DFT results

1. orthorhombic Sc2SbBi (space group Pbcm): GGA-PBEsol incompressibility 68 GPa